Computed values

Formula	Case	Functional	Remark	Si-H bond distance [Å]	d_min(Si–N) [Å]	Si-N bond length (max) [Å]	Si–Si(surface) bond distance [Å]	Height relative to the topmost heavy atom of the surface before adsorption [Å]
unpassivated silicon (100) in the p(2×2) tilted-dimer structure	Si atom (bonded to 2 H and 2 N, and to Si of the surface) of intact adsorbed SiH2(NMe2)2, areal coverage of 0.85 per square nanometer	r²SCAN+rVV10	partly dissociated, with a bond stretched by over 18%	1.49	2.12	2.14	2.38	1.6